Q: What does rev-vdW-DF2 give for CH3O on the Al/Ni-terminated (110) surface of NiAl?
A: The shortest bond from adsorbate O to surface Al is 1.95 Å, the shortest bond from adsorbate O to surface Ni is 2.18 Å, the C-H bond length within the adsorbate is 1.10 Å and the C-O bond length within the adsorbate is 1.45 Å.

Q: What does rev-vdW-DF2 give for SiO on the Al/Sc-terminated (111) surface of Al3Sc?
A: The shortest bond from adsorbate O to surface Al is 1.95 Å, the shortest bond from adsorbate O to surface Sc is 2.16 Å, the shortest bond from adsorbate Si to surface Al is 2.51 Å and the O-Si bond length within the adsorbate is 1.90 Å.

Task: estimate the rev-vdW-DF2 result for acac adsorbed on Al-terminated θ-CuAl2(001) precovered with 10.9 O per nm² (1.83 nm² cell, acac: acetylacetonate) (remark: the surface itself rearranges; the layer rearranges into a higher form than its reference, and a lower one may exist; an adsorbed state may be short-lived; the layer has a lower arrangement that the search missed).
Answer: shortest bond from adsorbate O to surface Al 1.84 Å, shortest bond from adsorbate C to surface Al 2.04 Å, longest C-C bond length within the adsorbate 1.55 Å and longest C-O bond length within the adsorbate 1.51 Å

Q: What does r2SCAN+rVV10 give for BuOH adsorbed on amorphous Al2O3 with 7.2 OH per nm² (molecular adsorption, coverage 0.90 nm⁻²) (remark: one small patch, and a learned potential made the glass; the surface is metastable, as it has a lower form)?
A: The shortest bond from adsorbate O to surface Al is 1.99 Å and the largest change in C-O bond length on adsorption is 0.031 Å.